Calculations on ZrTeS (space group C2/m) (temperature: 600, bands: hse06) with Boltzmann transport at a constant relaxation time (r2SCAN's bands fitted to HSE06's, with spin-orbit coupling) yield a thermopower of the undoped material at 600 K of 84 μV/K.